Simulation summary

We ran rev-vdW-DF2 on r²SCAN+rVV10 geometries on one NH3 molecule in hydrogenated amorphous silicon carbonitride (SiCN:H) with 21% H (modelled as Si46N32C26H28) (at one cell's lowest site, centred 2.33 Å from the nearest atom of the undisturbed glass, closest contact N to H 2.18 Å) (remark: not checked against measurements; the glass is a bond-switching model; for the intact gas, which may also react with the glass) and found that its solution energy (from the free gas, negative if bound) is -0.70 eV. We ran optB86b-vdW on r²SCAN geometries on Al-site Li in CuAl2 (copper dialuminide) (I4/mcm) (remark: not checked against measurements) and found that its solution energy (against bulk Li and bulk Al) is 0.09 eV. When lead interstitial in hydrogenated SiCN glass, 39 at.% hydrogen (charge +1, Fermi level at mid-gap, mean over cells' lowest sites) is calculated with DD-PBE0 on r²SCAN geometries (remark: not checked against measurements; the glass is a bond-switching model; charge or spin leaves the guest in some cells), the solution energy (against a free Pb atom) is -0.42 eV. We ran DD-PBE0 on r²SCAN geometries on Cu interstitial in a-La2Hf2O7 (charge +2, Fermi level at mid-gap, mean over cells' lowest sites) (remark: not checked against measurements; a learned potential made the glass) and found that its solution energy (against a free Cu atom) is -1.72 eV. We ran rev-vdW-DF2 on r²SCAN+rVV10 geometries on one H2 molecule in Al2SiO5 (amorphous) (at one cell's lowest site, centred 2.48 Å from the nearest atom of the undisturbed glass, closest contact H to O 2.30 Å) (remark: not checked against measurements; a learned potential made the glass; bonds of the glass change; counted from a lower form of the glass) and found that its solution energy (from the free gas, negative if bound) is 0.05 eV. We ran RPBE on r²SCAN geometries on Ta-site Ge in TaSi2 (tantalum disilicide) (P6222) (rich limits set by the pure elements or spontaneous vacancies, ignoring other compounds) (remark: not checked against measurements) and found that its solution energy (Ta-rich, Ge from bulk Ge) is 4.59 eV and its solution energy (Si-rich, Ge from bulk Ge) is 3.26 eV. When one Ne atom in Si3N4 (amorphous) (at one cell's lowest site, centred 2.69 Å from the nearest atom of the undisturbed glass, closest contact Ne to N 2.72 Å) is calculated with r²SCAN+rVV10 (remark: not checked against measurements; a learned potential made the glass), the solution energy (from the free gas, negative if bound) is 0.07 eV and the zero-point correction to the solution energy is 0.03 eV. When one CO molecule in amorphous SiBCN containing 8 atomic percent hydrogen (modeled as Si28B24N54C8H10) (at one cell's lowest site, centred 3.12 Å from the nearest atom of the undisturbed glass, closest contact C to H 2.69 Å) is calculated with rev-vdW-DF2 on r²SCAN+rVV10 geometries (remark: not checked against measurements; the glass is a bond-switching model; for the intact gas, which may also react with the glass), the solution energy (from the free gas, negative if bound) is -0.40 eV.